Simulation summary

## cubic TaNbMoRh [F4̄3m]
OFR2 results
density of states within about 0.4 eV of the Fermi level: 0.904 states/eV per atom

## SrLaIr4Ge4 [P4/mmm], Si substituting for Ge (site 1 of 2), 1 in 16
SG4 results
density of states within about 0.4 eV of the Fermi level: 0.378 states/eV per atom

## trigonal Nb₆FeSn₂ [P31m], Ge(Sn) defect, 1 out of 6
r2SCAN meta-GGA results
density of states within about 0.4 eV of the Fermi level: 0.676 states/eV per atom

## hexagonal Be₂Ru [P6₃/mmc], V(Be)⁰ defect (site 2 of 2), simulation box of 36 atoms
DFT (PBEsol) results
density of states within about 0.4 eV of the Fermi level: 0.625 states/eV per atom

## monoclinic PtNi₇Ge₅Si₃ [Pm]
HSE06 hybrid DFT results
density of states within about 0.4 eV of the Fermi level: 0.218 states/eV per atom

## monoclinic V₂WSi₅Ge [C2]
vdW-DF3-opt1 results
density of states within about 0.4 eV of the Fermi level: 0.414 states/eV per atom

## FePd7 [I4/mmm], neutral Pd vacancy (next to 2 Fe and 10 Pd), 32-atom cell
HSE06 hybrid DFT results
density of states within about 0.4 eV of the Fermi level: 0.454 states/eV per atom
spin polarisation near the Fermi level: -48.73 %
net spin moment of the cell: 23.92 μB
largest spin moment on one atom: 3.835 μB

## orthorhombic PdSi₂P₃ [Imm2], Siᵢ⁰ defect, simulation box of 30 atoms
HISS results
remark: doubtful: the average over energy may be far from the value at the Fermi level itself, and can even change the other way
density of states within about 0.4 eV of the Fermi level: 0.101 states/eV per atom

## CrB-type scandium monosilicide, Ti(Sc) defect, 1 out of 14
r2SCAN meta-GGA results
density of states within about 0.4 eV of the Fermi level: 0.490 states/eV per atom

## tetragonal TaCo₂Cu [P4/mmm], Ta(Co)⁰ defect, simulation box of 32 atoms
r2SCAN meta-GGA results
density of states within about 0.4 eV of the Fermi level: 0.467 states/eV per atom

## Ta3PbS6 [P63/mcm], Nb substituting for Ta (site 1 of 2), 1 in 12
HSE06 hybrid DFT results
density of states within about 0.4 eV of the Fermi level: 0.242 states/eV per atom

## D019 Mg₃Y [P6₃/mmc], Mgᵢ⁰ defect, simulation box of 24 atoms
DFT-LDA results
density of states within about 0.4 eV of the Fermi level: 0.678 states/eV per atom

## orthorhombic V₅B₂Ge [Fmmm], Ga(Ge) defect, 1 out of 4
HSE06 hybrid DFT results
density of states within about 0.4 eV of the Fermi level: 0.339 states/eV per atom

## orthorhombic Y₂PdAu₃Ga₄ [C222]
SCAN+rVV10 results
density of states within about 0.4 eV of the Fermi level: 0.432 states/eV per atom

## orthorhombic CuAlTiS₄ [Imma], Tiᵢ⁰ defect, simulation box of 28 atoms
DFT (PBEsol) results
density of states within about 0.4 eV of the Fermi level: 0.423 states/eV per atom

## Hf3TiSe6Te2 [P2/m], neutral Ti-on-Te antisite, 24-atom cell
HSE06+D3(BJ) results
remark: doubtful: a missing or small moment may come from starting with too little spin, or none
density of states within about 0.4 eV of the Fermi level: 0.363 states/eV per atom

## B2 nickel monoaluminide [Pm3̄m], Zn(Al) defect, with 6.25% zinc
DFT (PBEsol) results
density of states within about 0.4 eV of the Fermi level: 0.451 states/eV per atom

## orthorhombic Sc₄GeTe₃ [Cmmm], Br(Te) defect (site 2 of 2), 1 out of 12
HSE06 hybrid DFT results
density of states within about 0.4 eV of the Fermi level: 0.400 states/eV per atom

## SrCu2SnSb2 [P-3m1], P substituting for Sb, 1 in 8
r²SCAN+SOC results
density of states within about 0.4 eV of the Fermi level: 0.192 states/eV per atom

## tetragonal Co₂HfSi₂ [I4/mmm], La(Hf) defect, 1 out of 5
HSE06 hybrid DFT results
density of states within about 0.4 eV of the Fermi level: 0.284 states/eV per atom

## tetragonal CrPd₉Au₂ [P4/mmm], Zn(Au) defect, 1 out of 4
r2SCAN meta-GGA results
remark: not the ground state
density of states within about 0.4 eV of the Fermi level: 1.071 states/eV per atom
largest spin moment on one atom: 3.364 μB

## cubic Cs₂MoBr₆ [Fm3̄m], Se(Br) defect, 1 out of 24
DFT (PBEsol) results
density of states within about 0.4 eV of the Fermi level: 0.360 states/eV per atom
spin polarisation near the Fermi level: 98.07 %
net spin moment of the cell: 7 μB
largest spin moment on one atom: 1.551 μB

## orthorhombic La₂Cu₃Ga [Fmmm]
DFT (PBEsol) results
density of states within about 0.4 eV of the Fermi level: 0.826 states/eV per atom

## Zr8Al2C3N3 [P-3m1]
r2SCAN meta-GGA results
density of states within about 0.4 eV of the Fermi level: 0.266 states/eV per atom